DFT results

bare (111) face of rhodium, MoO2Cl2 adsorbed on a full inhibitor layer of butanethiol (bound by BuSH → C4H9S* + ½ H2; 7.0 per nm²), less one molecule per cell,, supercell area of 0.99 nm² | optB88-vdW//r2SCAN+rVV10 (remark: not checked against measurements; its electronic state is in doubt; r2SCAN+rVV10's magnetism here may be an artefact; the reference layer relaxed to a lower form) | molecular adsorption energy (negative if bound): -0.81 eV
a-HfO$_{2}$ with an OH site density of 6.7 sites/nm², (cyclopentadienyl)tris(dimethylamido)hafnium adsorbed on a full inhibitor layer of 1,2,4-triazole (bound by triazole + OH* → C2H2N3* + H2O; 4.2 per nm²), less one molecule per cell,, supercell area of 1.19 nm² | rev-vdW-DF2//r2SCAN+rVV10 (remark: not checked against measurements; one patch of a glass that a learned potential made) | molecular adsorption energy (negative if bound): -0.87 eV
hydroxylated monoclinic ZrO2(-111), with 4.5 bridging OH per nm², carrying the product of O-H* + Mo(NtBu)2(NMe2)2 → O-Mo(NtBu)2(NMe2)* + HNMe2, H2 adsorbed, 1.33 nm² cell | optB88-vdW//r2SCAN+rVV10 (remark: not checked against measurements) | molecular adsorption energy (negative if bound): -0.12 eV
bare (110) face of tungsten, H2O adsorbed on a full inhibitor layer of butylamine (bound by BuNH2 → C4H10N* + ½ H2; 6.1 per nm²), supercell area of 1.48 nm² | r2SCAN+rVV10 (remark: this method missed its lab check on layers' densities and losses) | molecular adsorption energy (negative if bound): -0.11 eV
bare cubic TaN(100), distorted, dichlorobis(cyclopentadienyl)hafnium adsorbed, supercell area of 1.54 nm² | r2SCAN+rVV10 (remark: not checked against measurements; a structure isn't fully relaxed; its electronic state is in doubt; the ideal slab's distortion is peculiar to this cell) | molecular adsorption energy (negative if bound): -2.71 eV
amorphous MoO3 with 4.1 OH per nm² (a model of molybdenum's native oxide), carrying the product of O-H* + Ru(EtCp)(NC4H4) → O-Ru(EtCp)* + pyrrole, H2 adsorbed, supercell area of 1.46 nm² | r2SCAN+rVV10 (remark: not checked against measurements; one patch of a glass that a learned potential made; the precursor's own reaction is doubtful) | molecular adsorption energy (negative if bound): -0.09 eV
OH-terminated a-WO$_{3}$ (4.1 OH/nm²) as a model for tungsten native oxide, tetrakis(dimethylamido)hafnium adsorbed on a full inhibitor layer of butylphosphonic acid (bound by BuPO3H2 + OH* → PC4H10O3* + H2O; 1.4 per nm²), less one molecule per cell,, supercell area of 1.46 nm² | r2SCAN+rVV10 (remark: not checked against measurements; one patch of a glass that a learned potential made) | molecular adsorption energy (negative if bound): -1.66 eV
clean TiN(100), tricarbonyl(trimethylenemethane)ruthenium adsorbed on a full inhibitor layer of octylphosphonic acid (bound by OctPO3H2 → PC8H18O3* + ½ H2; 5.0 per nm²), supercell area of 1.78 nm² | r2SCAN+rVV10 (remark: not checked against measurements) | molecular adsorption energy (negative if bound): -0.51 eV
bare NiSi(010), in the setting Pnma, whose b is the shortest axis, tetrakis(dimethylamido)hafnium adsorbed on a full inhibitor layer of butanethiol (bound by BuSH → C4H9S* + H*; 4.4 per nm²), 1.13 nm² cell | rev-vdW-DF2//r2SCAN+rVV10 (remark: not checked against measurements; crowded by its periodic images; the slab has a lower form) | molecular adsorption energy (negative if bound): -0.68 eV
amorphous Si3N4 with 4.3 NH2 and 4.3 NH per nm², carrying the product of N-H* + CoCp2 → N-Co(C5H5)* + CpH, H2 adsorbed, supercell area of 1.16 nm² | r2SCAN+rVV10 (remark: not checked against measurements; a bond of the adsorbed molecule is much longer than in the gas; includes a rearrangement of the surface; one patch of a glass that a learned potential made; the precursor's own reaction is doubtful; the reference surface relaxed to a lower form; the slab has a lower form) | molecular adsorption energy (negative if bound): -0.39 eV
hydroxylated rutile SnO$_{2}$(110), with 4.7 terminal OH and 4.7 bridging OH per nm², tetrakis(dimethylamido)hafnium adsorbed, supercell area of 1.29 nm² | rev-vdW-DF2//r2SCAN+rVV10 (remark: not checked against measurements; a lower, reacted state exists; an electron probably moves on adsorption; sensitive to the slab's thickness) | molecular adsorption energy (negative if bound): -1.30 eV
bare (001) face of TiSi$_{2}$ in the C54 structure (Strukturbericht notation), H2O adsorbed on a full inhibitor layer of acetylacetone (enol) (bound by Hacac → C5H7O2* + H*; 2.6 per nm²), supercell area of 1.57 nm² | RPBE//r2SCAN+rVV10 (remark: r2SCAN+rVV10 missed its lab check on layers' densities and losses; includes a rearrangement of the surface; the slab has a lower form) | molecular adsorption energy (negative if bound): -0.06 eV
clean NiAl(110), bis(ethylcyclopentadienyl)ruthenium adsorbed on a full inhibitor layer of butanethiol (bound by BuSH → C4H9S* + ½ H2; 6.5 per nm²), less one molecule per cell,, supercell area of 0.92 nm² | optB88-vdW//r2SCAN+rVV10 (remark: not checked against measurements; the reference layer relaxed to a lower form) | molecular adsorption energy (negative if bound): -1.04 eV
bare (0001) face of ruthenium, H2 adsorbed on a full inhibitor layer of N,N-dimethylaniline (bound by PhNMe2 → C8H10N* + ½ H2; 1.9 per nm²), supercell area of 1.57 nm² | r2SCAN+rVV10 (remark: this method missed its lab check on layers' densities and losses) | molecular adsorption energy (negative if bound): -0.14 eV
OH-covered Cu$_{2}$O(100) (5.6 bridging OH per nm²), a model for native Cu oxide, HfCl4 adsorbed on a full inhibitor layer of 3-hexyne (bound by hexyne + H* → C6H11*; 2.8 per nm²), supercell area of 1.43 nm² | optB88-vdW//r2SCAN+rVV10 (remark: not checked against measurements; includes a rearrangement of the surface; it binds more strongly between the inhibitors) | molecular adsorption energy (negative if bound): -1.06 eV
methylated a-SiO$_{2}$ slab modeling SiOCH, bearing 2.8 Si-CH$_{3}$ groups and 1.4 OH groups per nm², tricarbonyl(trimethylenemethane)ruthenium adsorbed on a full inhibitor layer of (3-aminopropyl)triethoxysilane (bound by APTES + H* → SiC7H18NO2* + C2H6O; 0.7 per nm²), supercell area of 1.45 nm² | r2SCAN+rVV10 (remark: not checked against measurements; one patch of a glass that a learned potential made; the slab may have a lower form) | molecular adsorption energy (negative if bound): -0.66 eV